Calculated properties

Calculations on rhombohedral InGaZnO4 (R3m) with Zr substituting for 25% of the Zn (3.1×10²¹ dopants per cm³) (Ga and Zn ordered into separate layers, periodic impurities in the neutral charge state, lattice vectors from r2SCAN before doping, SOC off) with LAK on r²SCAN geometries (remark: not checked against measurements; the valence band edge is ill-defined) yield a shift on doping of the fourth-lowest level into which the valence band edge splits of -0.541 eV, a spectral weight of the fourth-lowest level into which the valence band edge splits of 31 %, a shift on doping of the fifth-lowest level into which the valence band edge splits of 5.696 eV and a spectral weight of the fifth-lowest level into which the valence band edge splits of 10 %.